Simulation summary

Hg₅CdS₅Se (space group P3m1); DFT-LDA; calculated band gap Eg: 0.00 eV
In3Ga2AlP6 (space group Pm), at 6 GPa; HSE06@PBE; calculated band gap Eg: 2.00 eV